compound	symmetry	case	functional	result
Sn2SeTe	R-3m	-	r2SCAN meta-GGA	wavenumber of the lowest-lying optical phonon at the Brillouin zone centre (negative if imaginary) -53.65 cm⁻¹
Ta2ZnGa3	R-3m	-	PET-MAD-S 1.6 (machine-learned potential)	G_VRH 95.91 GPa; VRH-averaged elastic modulus E 240.8 GPa; elastic tensor component C11 283.3 GPa; elastic tensor component C12 94.23 GPa; elastic tensor component C13 97.19 GPa; elastic tensor component C33 338.0 GPa
SnGaNi	F-43m	-	DFT (PBEsol)	electron-phonon resistivity at 300 K 7 μΩ·cm
Al3AsTe2	C2/m	-	HISS	computed band gap 0.0 eV
Nb3HfN4	Pmmm	-	r2SCAN meta-GGA	calculated density 9.750 g/cm^3; ⟨d_NN⟩ 2.207 Å; lattice constant a 3.119 Å; lattice parameter b 4.433 Å; c-axis length 6.322 Å; mean distance d_avg of the 6 nearest atoms from the Nb site 2.223 Å
In3HfZr2	P4/mmm	-	PET-OMAD-S (machine-learned potential)	K_0 99 GPa
Ga2PSb	I-42d	on the lattice of In2PSb	HSE06 hybrid DFT	computed band gap 0.0 eV
GaPt2Zr2P	I-42d	-	DFT (PBEsol)	wavenumber of the lowest-lying optical phonon at the Brillouin zone centre (negative if imaginary) 82.20 cm⁻¹